DFT results

formula; space group; case; method; remark; result
intermetallic YTi₂Fe₉; No. 166; neutral missing Fe atom (6-fold site), 36-atom cell; PBEsol; doubtful: it relaxed to a cell whose proportions differ from the given one's by over 8%; "density of states within about 0.4 eV of the Fermi energy 1.010 states/eV per atom; spin polarisation near the Fermi level -5.34 %; M_tot per cell 38.44 Bohr magnetons; largest local magnetic moment (spin contribution) 2.195 Bohr magnetons"
Ruddlesden–Popper Sr₄Cr₃O₁₀; -; -; r2SCAN-L; not the ground state; "density of states within about 0.4 eV of the Fermi energy 0.459 states/eV per atom; spin polarisation near the Fermi level 99.63 %; largest local magnetic moment (spin contribution) 1.923 Bohr magnetons"
scandium tin antimonide Sc₁₀Sn₃Sb₃; No. 189; -; HSE06; -; density of states within about 0.4 eV of the Fermi energy 0.575 states/eV per atom
Pt₂NiPd₅Ge₄Si₄; No. 107; -; PBEsol; -; "density of states within about 0.4 eV of the Fermi energy 0.281 states/eV per atom; energy of mixing ΔE_mix (reference states: PtNi₃Ge₂Si₂ and PtPd₃Ge₂Si₂, both in space group Pmm2) 12.61 meV atom⁻¹"
barium gold tin arsenide Ba₂Au₃Sn₄As; No. 115; neutral missing Ba atom, 30-atom cell; HSE03; -; density of states within about 0.4 eV of the Fermi energy 0.403 states/eV per atom
Rh3NiB2; C2/m; neutral Ni vacancy, 36-atom cell; PBEsol; -; density of states within about 0.4 eV of the Fermi energy 0.678 states/eV per atom
VNbCSn; No. 164; Cr substituting for vanadium, 1 in 8; vdW-DF2; -; "density of states within about 0.4 eV of the Fermi energy 0.687 states/eV per atom; spin polarisation near the Fermi level 4.06 %; M_tot per cell 1.385 Bohr magnetons; largest local magnetic moment (spin contribution) 1.111 Bohr magnetons"
intermetallic Nb₄Pt; No. 69; neutral Pt-on-Nb antisite defect (next to 10 Nb and 4 Pt), 35-atom cell; HSE06; -; density of states within about 0.4 eV of the Fermi energy 0.801 states/eV per atom
TaW₃S₄Se₄; No. 25; neutral missing Se atom (next to 3 W), 24-atom cell; LDA; -; density of states within about 0.4 eV of the Fermi energy 0.360 states/eV per atom
intermetallic YZr₂Cu₉; No. 166; neutral missing Cu atom (site 1 of 3), 36-atom cell; HSE06; -; density of states within about 0.4 eV of the Fermi energy 0.668 states/eV per atom
rhodium nickel silicide RhNiSi₂; No. 99; Sb substituting for Si (next to 4 Ni, 2 Rh and 4 Si), 1 in 16; SG4; -; density of states within about 0.4 eV of the Fermi energy 0.345 states/eV per atom
intermetallic MnFe₃PtNi₃; No. 44; Zn substituting for Ni (site 2 of 3), 16.7% Zn; r²SCAN; -; "density of states within about 0.4 eV of the Fermi energy 0.628 states/eV per atom; spin polarisation near the Fermi level -51.05 %; M_tot per cell 27.73 Bohr magnetons; largest local magnetic moment (spin contribution) 3.481 Bohr magnetons"